Simulation summary

crystal & symmetry & theory & result \\
\hline
quadruple perovskite Sn$_4$Cu$_3$SrO$_{12}$ & - & r²SCAN & m*$_{DOS}$ (electrons) 3.2 m_e; conduction band effective density of states N$_c$ at 300 K 1.4e+20 per cm³; splitting between the lowest CB and the next like-spin CB 0.00 eV; energy of the opposite-spin conduction band minimum above the CBM 0.05 eV; hole effective mass m$_h$* 6.1 m_e; density of states effective mass of holes 7.6 m_e \\
Ni$_2$Fe$_3$NbP$_6$O$_{24}$ & R3 & r²SCAN+U & elastic stiffness constant C$_{15}$ -1.9 GPa \\
tetragonal Al1 Ga1 Se4 Sr1 & P4/nbm & r²SCAN+rVV10 & elastic stiffness constant C$_{11}$ 56.3 GPa; elastic stiffness constant C$_{12}$ 22.2 GPa; elastic stiffness constant C$_{13}$ 18.7 GPa; elastic stiffness constant C$_{33}$ 101 GPa; elastic stiffness constant C$_{44}$ 22.4 GPa; elastic stiffness constant C$_{66}$ 20.7 GPa \\
SnY$_4$N$_3$ & P6$_3$/mmc & r²SCAN & absorption cross section per particle volume (C$_{abs}$/V) for a small sphere immersed in water, 400 to 700 nm 26 μm²/μm³; absorption cross section per particle volume (C$_{abs}$/V) for a small sphere immersed in water, 700 to 1350 nm 9.4 μm²/μm³ \\
neodymium ultraphosphate & P2$_1$/c & r²SCAN & m*$_{DOS}$ (electrons) 0.57 m_e; conduction band effective density of states N$_c$ at 300 K 1.1e+19 per cm³; spacing of the two lowest CBs 0.33 eV; hole effective mass m$_h$* 26 m_e; density of states effective mass of holes 11 m_e; N$_v$ at 300 K 9.7e+20 per cm³ \\
La$_2$PSe & Pmmn & r²SCAN+rVV10 & Fermi-level DOS projected onto La 5d orbitals (per eV per La atom) 0.50; Fermi-level DOS projected onto La 4f orbitals (per eV per La atom) 0.088; Fermi-level DOS projected onto P 3p orbitals (per eV per P atom) 0.060; Fermi-level DOS projected onto Se 4p orbitals (per eV per Se atom) 0.046 \\
PdCa$_2$Ge$_2$ & C2/m & r²SCAN & interband imaginary permittivity ε″ at 0.5 eV 34; interband imaginary permittivity ε″ at 0.75 eV 23; interband imaginary permittivity ε″ at 1 eV 13; interband imaginary permittivity ε″ at 1.25 eV 11; interband imaginary permittivity ε″ at 1.5 eV 11; interband imaginary permittivity ε″ at 2 eV 12 \\
PuHgBr$_6$ & C2/m & HSE & calculated E$_{gap}$ 1.50 eV \\
Rh$_7$Mg & Fm-3m & r²SCAN & CIE L* 92; a* coordinate in CIELAB color space 0.00; b* 5; chroma in the CIE L*a*b* colour space 5 \\
Yb$_8$Cl$_{17}$ & C2/c & r²SCAN & magnetization 0.019 T; spin polarization P at the Fermi energy -100 % \\
Cr$_3$O$_8$ & Pnnm & r²SCAN+U & m*$_{DOS}$ (electrons) 5.4 m_e; conduction band effective density of states N$_c$ at 300 K 3.2e+20 per cm³; splitting between the lowest CB and the next like-spin CB 0.00 eV; energy of the opposite-spin conduction band minimum above the CBM 0.93 eV; hole effective mass m$_h$* 2.2 m_e; density of states effective mass of holes 2.2 m_e \\
NiV & P4/mmm & r²SCAN & formation energy from the elements -0.18 eV per atom \\